DFT results

The band of the Si-O stretch of OH bonded to Si (mixed with the motion of the slab's own bonds; one mode per cell) on OH/Si(111) at 1 ML coverage (one OH atop each surface Si) (simulation cell of 1.2 nm²) was studied in rev-vdW-DF2 (remark: an idealized termination), where its band position (harmonic approximation) equals 822 1/cm.